* tetragonal (P42/nmc) Hf0.5Zr0.5O2 co-doped with 6.25 at.% Al and 6.25 at.% P (cation basis), σ = 0, single SQS configuration, Hf14Zr14Al2P2O64: r2SCAN+rVV10 (remark: the tetragonal cell is distorted, and is tetragonal only on average) effective coordination number of P 4.0, mean bond length of P 1.560 Å, effective coordination number of O 2.9, mean bond length of O 2.035 Å
* polar orthorhombic (Pca21) Hf0.5Zr0.5O2 with Ga on 3.12% of the cation sites and P on 3.12% of the cation sites, stress-free, one quasi-random Hf15Zr15GaPO64 cell: r2SCAN+rVV10 effective coordination number of P 4.0, mean bond length of P 1.567 Å, effective coordination number of O 3.1, mean bond length of O 2.087 Å
* rock salt Al0.67Sc0.33N with P on 4.17% of the anion sites, σ = 0, single SQS configuration, Al32Sc16P2N46: r2SCAN+rVV10 effective coordination number of P 5.9, mean bond length of P 2.337 Å